At the MACE-MPA-0 (machine-learned potential) level, Sr₄ZnCdSi₄O₂S₁₂ (space group P-4) shows a volume of 23.5 Å³/atom.
At the HSE06 level, InGa2AlAs4 (space group I-4) shows an elastic stiffness c33 of 109.3 GPa, an elastic stiffness c44 of 53.33 GPa, a Hill-averaged Poisson ratio of 0.267, a Vickers hardness (empirical model) of 6.289 GPa, a polycrystalline longitudinal sound velocity of 5.111 km/s and a speed of sound (shear waves, polycrystal) of 2.883 km/s.
At the MACE-MPA-0 (machine-learned potential) level, CoCu₅ (space group P4/mmm) shows a minimum optical phonon frequency ω_min at the Γ point (imaginary modes negative) of 84.21 cm^-1.
At the PBEsol+DMFT level, Cu2RhI6 (space group R-3) shows a calculated band gap Eg of 0.00 eV.
According to BLYP, PbSnMgTe₃ (space group Imm2) ((100) in-plane biaxial strain of +3%, no out-of-plane cell relaxation) has a calculated smallest direct gap of 1.053 eV.
According to PBEsol, Mg₂ZnO₃ (space group I4/mmm) ((100) in-plane biaxial strain of +1%, no out-of-plane cell relaxation) has a calculated smallest direct gap of 3.107 eV.
At the BEEF-vdW level, Li6UO6 (space group R-3m) (+3% uniaxial strain along [1-100], other dimensions held) shows a calculated smallest direct gap of 2.010 eV.
At the PBEsol level, LaPbO2Br (space group I4mm) shows a reciprocal of the direction-averaged inverse hole effective mass of 2.301 m₀, a modulus of rigidity (Hill average) of 22.25 GPa, a Young's modulus E in the Hill approximation of 55.14 GPa, an elastic stiffness c11 of 103.6 GPa and an elastic stiffness c12 of 44.85 GPa.
According to mBJ, ordered Ga₀.₂Al₀.₈N (space group I4/m) (-4.5% [100] uniaxial strain, lateral dimensions fixed) has a calculated band gap Eg of 4.93 eV.
According to HSE06, ZnPtF₆ (space group R-3) has a calculated band gap Eg of 4.32 eV.
According to PET-OMat-S (machine-learned potential), BeHgZn₂S₃Se (space group Cm) has a minimum optical phonon frequency ω_min at the Γ point (imaginary modes negative) of 32.88 cm^-1.
At the r2SCAN+rVV10 level, H₄PbNCl₃ (space group R3) shows a ΔEf of -0.91 eV atom⁻¹.
At the PET-OMAD-S (machine-learned potential) level, AlIn₃Ga₄P₆Sb₂ (space group Pm) shows a ΔEf of -0.24 eV atom⁻¹.
At the HSE06+D3 level, HfS3 (space group P21/m) (+3% uniaxial strain along [100]) shows a volume of 21.0 Å³/atom.
At the PBEsol level, Ta₄VFe₅ (space group P4/mmm) shows a magnetic moment of 0.44 μB per atom.
According to Stillinger-Weber (force field), Zn7STe6 (space group I-4m2) has a modulus of rigidity (Hill average) of 23.00 GPa, a Young's modulus E in the Hill approximation of 61.19 GPa, an elastic stiffness c11 of 94.42 GPa, an elastic stiffness c12 of 40.58 GPa, an elastic stiffness c13 of 47.24 GPa and an elastic stiffness c33 of 80.99 GPa.